Computed values

At the r2SCAN level, LuAu₄ (I4/m, no. 87) shows an electric field gradient Vzz at Au of -7.66 ×10²¹ V/m² and a η of the EFG at Au of 0.69. According to r²SCAN+SOC, MnGaAl₃ (Imma, no. 74) has a m_orb(Mn) for M ∥ b of 0.021 Bohr magnetons and a m_orb(Mn) for M ∥ a of 0.019 Bohr magnetons. At the r2SCAN level, the 193Ir Mössbauer effect in YNiIr₂Al₄ (R3̄m, no. 166) shows a quadrupole splitting ΔEQ of Ir of 0.04 mm/s. At the r2SCAN level, the 197Au Mössbauer spectrum of Ca3Pd3Au (Cmcm) shows a quadrupole splitting ΔEQ of Au of 3.08 mm/s, an electric field gradient Vzz at Au of 28.3 ×10²¹ V/m² and a η of the EFG at Au of 0.41. At the r2SCAN level, Ni₂W(CN)₈ (I4/mcm, no. 140) (at 300 K) shows a cutoff frequency for 90% of the phonon heat transport of 268 cm⁻¹. According to r2SCAN, YAuZn (P6₃/mmc, no. 194) has an electric field gradient Vzz at Au of 43.3 ×10²¹ V/m², a η of the EFG at Au of 0.00, an Au quadrupolar coupling magnitude of 573 MHz and a highest nuclear quadrupole resonance frequency of gold of 286 MHz. At the r²SCAN+rVV10 shifted to the HSE06 gap level, Na2TiSnCl8 (P2/m) shows a direct absorption coefficient at 589 nm of 4.6 per μm. At the r²SCAN with HSE06 band edges level, P on Si's site in Ca2GeSiN4 (I-4) shows an Ec − ε(3-/2-) of 0.23 eV. According to r²SCAN shifted to the HSE06 gap, Bi₂RuO₆ (C2/m, no. 12) has a real refractive index (589 nm) of 3.05. At the r²SCAN with HSE06 band edges level, W on Zr's site in ZrW2O8 (P213) (remark: further charges may be stable) shows an ε(+/2+) − Ev of 3.09 eV, an Ec − ε(+/2+) of 2.09 eV, an ε(0/+) − Ev of 3.69 eV, an Ec − ε(0/+) of 1.49 eV, an ε(-/0) − Ev of 4.27 eV and an Ec − ε(-/0) of 0.91 eV. At the r²SCAN with HSE06 band edges level, substitutional P (P_Ge) in type-II clathrate germanium (Fd3̄m, no. 227) (site 8a at 0.12 0.12 0.12, in the growth that favours it most) (remark: further charges may be stable) shows a formation energy for EF in the middle of the band gap of -0.33 eV. According to r²SCAN with HSE06 band edges, a vacant O site (Va_O) in Sn₂O(SO₄) (ditin(II) oxide sulfate) (P4̄2₁c, no. 114) (site 8e at 0.16 0.72 0.01) (remark: further charges may be stable) has a zero-phonon line energy E_ZPL for capture of an electron by the defect with charge +2 of 3.13 eV. At the r²SCAN+SOC level, holes in W₂MoTe₄Se₂ (P3m1, no. 156) (remark: The undoped crystal's own electrons and holes change the coefficient by 10 μV/K or more up to 10¹⁸ per cm³ at 300 K, up to 10¹⁹ at 600 K and up to 10²⁰ at 900 K, and the second set's often at heavier doping and lower temperature too. Those values, of which some even have their sign reversed, hang on the gap, and on giving electrons and holes the same relaxation time. r2SCAN usually makes a gap too narrow. HSE06 gives these bands a gap of 0.38 eV) shows a (S²σ/τ)_max at T = 600 K subject to abs(S) ≥ 100 μV/K of 3.6 ×10¹⁰ W/(m K² s). According to r2SCAN, the 193Ir Mössbauer effect in Sc₃IrGe₂ (Pnma, no. 62) has a quadrupole splitting ΔEQ of Ir of 7.13 mm/s, an electric field gradient Vzz at Ir of 46.1 ×10²¹ V/m² and a η of the EFG at Ir of 0.12. According to r2SCAN, Mg₂Ir₃PtGe₄ (P4̄m2, no. 115) has an electric field gradient Vzz at Pt of 20.6 ×10²¹ V/m² and a η of the EFG at Pt of 0.00. At the r2SCAN level, the 197Au Mössbauer effect in AgAuIn₄ (P4/mmm, no. 123) shows a quadrupole splitting ΔEQ of Au of 0.19 mm/s, an electric field gradient Vzz at Au of 1.82 ×10²¹ V/m² and a η of the EFG at Au of 0.00.